Simulation summary

Zn3Pt2Ca (P6/mmm, no. 191) by DFT-HSE06 => volume per atom 17.7 Å^3/atom